Calculated properties

* substrate-free film of 6 cation layers cut parallel to (0001) from a wurtzite-type GaN crystal (P63mc), cell: 2×2, cell area: 35 Å², adsorbates per cell: 4 × (F⁻ on positive face + H⁺ on negative face): PBEsol on r2SCAN+rVV10 geometries (remark: not checked against measurements; the relaxation didn't fully converge; unsure, as the film's gap is nearly or fully closed in r2SCAN+rVV10; sensitive to the arrangement of H) ΔE_vac (P+ surface minus P− surface) 6.11 eV
* vacuum-separated Hf0.5Zr0.5O2 (001) slab containing 6 cation layers and constructed from the monoclinic structure (space group P21/c), Hf and Zr in alternate planes, 2×1 cell, bare, doped with 1 Ta for Hf and 1 N for O per 53 Å² cell, dopants in the outermost cation layer at the face with the lower vacuum level before doping: LDA on r2SCAN+rVV10 geometries (remark: the same calculation in r2SCAN+rVV10 missed its lab check) segregation energy from the film center, negative if favorable -0.618 eV per Ta
* bare Cu(111), C atom (bonded to 3 H and N; one of 4 alike) of intact adsorbed Hf(NEtMe)4, coverage 0.67 per nm²: r2SCAN+rVV10 minimum bond distance r_min(C–H) 1.09 Å, longest C–H bond 1.10 Å, d_C-N 1.46 Å, vertical distance above the highest heavy atom of the adsorbate-free surface 2.8 Å
* m-ZrO2(-111) surface without adsorbates, band of the symmetric C-H stretch of CH3 bonded to N (one mode per cell) at the reacting site after the step SiMe3(NMe2) → SiMe3* + NMe2*, supercell cross-section 1.3 nm²: rev-vdW-DF2 (remark: not checked against measurements; the product may have lower forms) IIR per cell (E ⊥ surface) 13 km/mol
* (101)-oriented alpha-cristobalite SiO2 with 4.9 Q3 Si-OH surface sites per nm², band of the O-H stretch of weakly hydrogen-bonded OH bonded to Si (the lower in wavenumber of 2 such; one mode per cell) at the reacting site after the step O-MoOCl3* + H → O-MoOCl2* + HCl (earlier: MoOCl4 binds at O-H and loses Cl as HCl), supercell cross-section 1.6 nm²: DFT-PBEsol (remark: not checked against measurements; the product may have lower forms) IIR per cell (E ⊥ surface) 160 km/mol
* an O vacancy with added F near the interface of amorphous La2O3 on amorphous SiO2, 0.3 Å into the amorphous SiO2 from interface 1: TASK (remark: one site in one model; a metastable level in HSE06; includes a wider rearrangement of the stack; its depth differs with its charge; the same calculation in HSE06 missed its lab check) (0/-1) charge transition level above the a-La2O3 VBM 2.64 eV
* fluorinated α-Al2O3(0001), with 15.3 bridging F per nm², then modified (O replaced by 2 F: 0.7 per nm²), recoil ejection of AlF from the surface, 13.75 eV outward normal kick, whole AlF moiety with shared ligands, anchored by 2 Al-O, 3 Al-F and 1 F-Al bonds, Al 3.50 Å below the highest atom, 1.37 nm² cell, 0 K, 1 trajectory: r2SCAN molecular dynamics (remark: may be off, as the trajectory didn't conserve energy well) PE gain (t = 7.26 fs) 2.56 eV, PE gain (t = 15.51 fs) 4.65 eV, PE gain (t = 25.51 fs) 6.71 eV, PE gain (t = 38.58 fs) 8.36 eV, PE gain (t = 52.34 fs) 7.98 eV, PE gain (t = 67.35 fs) 8.40 eV
* Ru (No. 194), complex of an interstitial N atom and a substitutional S_Ru defect, supercell, N_sites = 96: DFT-r2SCAN N–S distance in the lowest-energy configuration found 2.53 Å
* Sc single atom + V_Se(top) in free-standing 1T-HfSe2 monolayer: r2SCAN+rVV10 (remark: this method missed its lab check; may not be converged) relative energy of the permeation transition state (reference: isolated atom) -1.82 eV, formation energy of the pass-through transition state, referenced to bulk Sc 2.37 eV, transition-state energy for passing through the sheet, relative to an adatom on the pristine sheet 2.12 eV
* Si(001)-(2×1):H, reaction GeH3SiH3(g) + H* → GeH3* + SiH4(g) (exchange with a surface group; the molecule's Ge atom gives one of its own H atoms to the leaving group, and takes the surface's) at a surface Si atom, slab area 2.36 nm² per cell: HSE06-D3(BJ)//r2SCAN+rVV10 (remark: its k-points omit Γ, so the gap may be too wide) theoretical band gap of the thin slab before the reaction step (surface states included) 2.40 eV, position of the slab's highest filled level on the vacuum scale prior to the reaction step -5.62 eV, slab LUMO energy relative to vacuum before the reaction step -3.21 eV, theoretical energy gap of the reacted thin slab including surface states once any gaseous product has left 2.41 eV, post-reaction HOMO level of the slab relative to E_vac (any gaseous by-product removed) -5.63 eV, lowest unoccupied energy level of the product slab with respect to vacuum, without any gaseous by-product -3.22 eV
* a-InZnO (In:Zn = 5:1), O atom (neighbours Zn at 2.00 Å (which has 5 O), Zn at 2.02 Å (4 O), Zn at 2.16 Å (5 O), In at 2.18 Å (5 O); 2.75 Å from the defect) at an O vacancy (charge 0; the missing O was bonded to 3 In; nearest metals In at 1.8 Å, In at 1.9 Å, In at 2.2 Å, Zn at 3.4 Å and Zn at 3.5 Å): DFT-r2SCAN (remark: such values missed their lab check; a learned potential made the glass; it may ionize in a larger cell; includes a lasting rearrangement of the glass; the sign means little, as η is near 1) electric quadrupole coupling constant C_Q of the O-17 nucleus -2.12 MHz, η (EFG) 0.90
* a bilayer of GaSe-type Ga2SSe (Se-Ga-Ga-S from the bottom) on PtSe2 in AbC AbbA stacking, sites lettered from the bottom, anions in capitals, strained to a common lattice: rev-vdW-DF2 with spin-orbit coupling (remark: not checked against measurements) VBM energy at 0.25 of the way from Γ to K, with the vacuum level above the slab set to zero -5.596 eV, fraction of the VBM state localized on layer 1 from the bottom 71 %, fraction of the VBM state localized on layer 2 from the bottom 29 %, lowest conduction-band energy referred to the vacuum above (at 0.48 of the way from the zone centre to M) -4.554 eV, CBM weight on layer 1 from the bottom 93 %, CBM weight on layer 2 from the bottom 7 %
* initially bare Al(100), then modified (added F: 9.4 per nm²), recoil ejection of F from the surface, kick along the outward normal to the F atom, which has 1 F-Al bond to the surface and is outermost, 1.27 nm² cell at 0 K: r2SCAN+rVV10 on r2SCAN geometries (remark: the same calculation in r2SCAN missed its lab check on differences between elements' cohesive energies) energy cost of removing a neutral fluorine atom with all atomic positions fixed 7.18 eV
* aqueous Si-O scission with HF2⁻ as the etching species (Si(OH)2F-OSiH3 cluster for SiO2), 2 added explicit waters, c(etchant) = 1 mol/L, along the associative path: LC-ωPBE-D3(BJ)/SMD//B3LYP-D4 (remark: this method missed its lab check; in ωB97M-V/SMD it lies below a neighboring minimum, so is no barrier from that side; the vibrations don't confirm a saddle) G(TS2) − G(separated reactants) for H transfer at 25 °C 27.4 kJ mol⁻¹
* amorphous indium tin zinc oxide (In:Sn:Zn = 1:1:1 in atomic ratio) with interstitial hydrogen: DD-PBE0 (remark: a learned potential made the glass; not checked against measurements; some of its traps are shallow in r2SCAN, and may ionise in a larger cell) inter-site SD of the energy change on going from the hydride to a hydroxyl beside two trapped electrons at net charge -1 0.74 eV
* aqueous cleavage of the Si-N bond of Si(SiH3)(NH2)2-NHSiH3 (a cluster model of silicon-rich nitride) by HF with H3O⁺, 3 extra explicit H2O, [preassociated etchant] = 1 M, associative alternative to the lowest-energy path found: PBE0-D3(BJ)/SMD//B3LYP-D4 (remark: this method missed its lab check; rough, as a constrained structure stands in for a saddle; ωB97M-V's Si-N barriers are far below those from measured etch rates) ΔG‡ at 25 °C (maximum rise in G from the reactants or any prior minimum) 47.7 kJ mol⁻¹